DFT results

gaseous GaMe2Cl, name: chlorodimethylgallium
functional: ωB97M-V//ωB97X-D3(BJ)
r_rms of the extra electron's orbital in the relaxed anion: 2.2 angstrom

gaseous GaMe2(OCH2CF3), name: dimethyl(2,2,2-trifluoroethoxo)gallium
functional: ωB97M-V//ωB97X-D3(BJ)
r_rms of the extra electron's orbital in the relaxed anion: 2.2 angstrom

gaseous RhI(CO)2, name: dicarbonyliodorhodium
functional: ωB97M-V//ωB97X-D3(BJ)
r_rms of the extra electron's orbital in the relaxed anion: 2.0 angstrom

gaseous AlMe2(NEtMe), name: (ethylmethylamido)dimethylaluminium
functional: ωB97M-V//ωB97X-D3(BJ)
remark: the ion is at best metastable
r_rms of the extra electron's orbital in the relaxed anion: 2.8 angstrom

gaseous InMe2(SH), name: dimethyl(sulfanyl)indium
functional: ωB97M-V//ωB97X-D3(BJ)
r_rms of the extra electron's orbital in the relaxed anion: 2.3 angstrom

gaseous RhH(PF3)4, name: hydridotetrakis(trifluorophosphine)rhodium
functional: ωB97M-V//ωB97X-D3(BJ)
r_rms of the extra electron's orbital in the relaxed anion: 2.2 angstrom

gaseous Mo(NCMe)2, name: bis(acetonitrile)molybdenum
functional: ωB97M-V//ωB97X-D3(BJ)
remark: spin-contaminated
r_rms of the extra electron's orbital in the relaxed anion: 1.9 angstrom

gaseous TeH(vinyl), name: hydrido(vinyl)tellurium
functional: ωB97M-V//ωB97X-D3(BJ)
remark: the ion is at best metastable
r_rms of the extra electron's orbital in the relaxed anion: 2.3 angstrom

gaseous InMe2(NC4H8), name: dimethyl(pyrrolidino)indium
functional: ωB97M-V//ωB97X-D3(BJ)
r_rms of the extra electron's orbital in the relaxed anion: 2.4 angstrom